Simulation summary

Compound	Symmetry	Case	Method	Remark	Result
single Zr atom on suspended single-layer 1H-MoS2 with one V_S in the top face	-	landing site when arriving from above	r2SCAN+rVV10	-	Bader charge of Zr 1.37 e; Hirshfeld moment of Zr 0.00 μB; net spin moment 0 μB; shortest Zr-Mo distance 2.72 Å
alpha-GeSe	Pnma	interstitial C	r2SCAN+rVV10 with HSE06 band edges	a lower state may be missing; not converged with the cell's size; a charge may not be stable	transition level above valence band (+1/0) 0.37 eV; transition level below conduction band (+1/0) 0.99 eV; transition level above valence band (0/-1) 0.47 eV; transition level below conduction band (0/-1) 0.89 eV
interstitial oxygen near the interface between amorphous HfO2 and the underlying amorphous SiO2	-	1.8 Å into the amorphous HfO2 from interface 2, bonded to 4 Hf at charge +2, bonded to 2 Hf + 1 Si at charge -2	r2SCAN	one site in one model; includes a wider rearrangement of the stack; the defect moves or rebonds away from this site; not converged with the cell's size; its depth differs with its charge; the same calculation in HSE06 missed its lab check	transition level above valence band of amorphous HfO2 (0/-2) 0.80 eV
low-cristobalite SiO2(101) carrying 4.9 single silanol (≡Si–OH) sites per nm²	-	etch step (*O)3Ge(OH) + HCl(g) → (*O)3GeCl + H2O(g) (HCl replacing OH; Ge in place of the reacting Si atom), simulation cell of 1.63 nm²	transition-state theory on HSE06-D3(BJ)//r2SCAN+rVV10 with a ωB97M-V cluster correction	r2SCAN+rVV10 missed its lab check on barriers	log10 of the rate of crossing the barrier in s⁻¹ (from the gas at 1 Torr, per free site, 25 °C) -3.3; log10 of the rate of crossing the barrier in s⁻¹ (from the gas at 1 Torr, per free site, 250 °C) -1.0; log10 of the rate of crossing the barrier in s⁻¹ (from the gas at 1 Torr, per free site, 600 °C) 0.2; log10 of the rate constant of crossing the barrier in s⁻¹ (from the adsorbed state, 25 °C) 1.7; log10 of the rate constant of crossing the barrier in s⁻¹ (from the adsorbed state, 250 °C) 6.1; log10 of the rate constant of crossing the barrier in s⁻¹ (from the adsorbed state, 600 °C) 8.5
one P atom replacing one Si atom 4.4 Å under the Si-terminated (112) face of WSi2 in its tetragonal form	-	-	rev-vdW-DF2	this method missed its lab check on pure metals	substitution energy (P taken from gaseous PH3 minus 3/2 H2, Si returned to solid Si) -0.29 eV
As-doped 2H-WSe2 (P63/mmc) with 2.08% of Se sites substituted (6.7×10²⁰ cm⁻³)	-	layered crystal in bulk form, ordered neutral dopants, lattice vectors from the r2SCAN+rVV10-relaxed undoped crystal	r2SCAN on r2SCAN+rVV10 geometries	not checked against measurements	change from spin-orbit coupling in the Fermi level's depth in the band (undoped host with as many holes in rigid bands) -0.056 eV
*CH3 → *CH2 + *H on the Al/Ir-terminated IrAl(110) facet	-	-	harmonic transition-state theory on r2SCAN+rVV10//rev-vdW-DF2	the same calculation in rev-vdW-DF2 missed its lab check on barriers	log10 of the forward rate constant in s⁻¹ (200 °C) 9.1; log10 of the forward rate constant in s⁻¹ (300 °C) 9.6; log10 of the forward rate constant in s⁻¹ (400 °C) 10.0; log10 of the backward rate constant in s⁻¹ (300 °C, per site at unit coverages) 7.8
surface of amorphous InGaZnO4, initially clean, with HF adsorbed at an areal density of 7.7 nm⁻²	-	removal of one surface atom as ZnF2(g), surface area of 1.16 nm² per cell	RPBE//r2SCAN+rVV10	not checked against measurements; a rebuilt layer, which a real surface needn't reach; an upper bound; one patch of a glass that a learned potential made	removal energy (at the easiest site found, with any ligands taken from the surface) 1.68 eV
Ir(111) slab carrying adsorbed Ir(cyclo[CH2CHCHCHCHCH])	-	-	rev-vdW-DF2	-	shortest bond from adsorbate Ir to surface Ir 2.51 Å; longest Ir-C bond length within the adsorbate 2.23 Å; longest C-C bond length within the adsorbate 1.51 Å
alpha-Al2O3	-	defect pair of O-site C and Al-site Ge, charge -1, C1 symmetry, local vibrational mode: the highest of 2	r2SCAN	-	share of the mode's kinetic energy (on the defect's C) 0.87; share of the mode's kinetic energy (on an Al 1.86 Å from the defect's C) 0.04; share of the mode's kinetic energy (on a Ge 1.77 Å from the defect's C) 0.03; angle of the motion from the c axis (for the defect's C) 51 degrees
MnP-type PdSi	Pnma	(101) top surface, current along [010], single crystal with fully diffuse surfaces	r2SCAN + a Boltzmann size-effect model	not checked against measurements; its bulk resistivity comes from a calculation that missed its lab check	square-wire resistivity at 295 K (5 nm wide) 47.9 μΩ cm; square-wire resistivity at 295 K (10 nm wide) 32.2 μΩ cm; square-wire resistivity at 295 K (20 nm wide) 24.2 μΩ cm
solid Al2(C4H10NO)2(Me)4 (C4H10NO has SMILES CNCCC[O-])	-	molecular crystal, space group P21/c, 2 formula units per primitive cell	rev-vdW-DF2	this method missed its lab check on differences between like compounds; melting and decomposition are ignored; this method overstates metal-organics' vapor pressures, on average over tenfold; this functional's sublimation energies depend on the pseudopotentials	log10 of the vapor pressure in Pa (25 °C) -4.2; log10 of the vapor pressure in Pa (100 °C) -0.1; log10 of the vapor pressure in Pa (150 °C) 1.9; log10 of the vapor pressure in Pa (200 °C) 3.4; sublimation temperature at a vapor pressure of 1 Torr 431 K